DFT results

Q: What does transition-state theory on HSE06-D3(BJ)//r2SCAN+rVV10 give for the ligand transfer F* + CH3COOH → CH3COO* + HF, which hands CH3COO to a top Si atom (originally bonded to 3 O and 1 F) on α-cristobalite SiO2(101) with 4.9 F per nm² (1.63 nm² cell) (remark: r2SCAN+rVV10 missed its lab check on barriers)?
A: The log10 of the reaction rate per free site (s⁻¹) from the gas at 1 Torr and 150 °C is -5.8, the log10 of the reaction rate per free site (s⁻¹) from the gas at 1 Torr and 250 °C is -4.7, the log10 of the reaction rate per free site (s⁻¹) from the gas at 1 Torr and 350 °C is -3.8, the log10 of the first-order rate constant in s⁻¹ for reaction of the adsorbed reactant at 150 °C is 0.7, the log10 of the first-order rate constant in s⁻¹ for reaction of the adsorbed reactant at 250 °C is 2.7 and the log10 of the first-order rate constant in s⁻¹ for reaction of the adsorbed reactant at 350 °C is 4.1.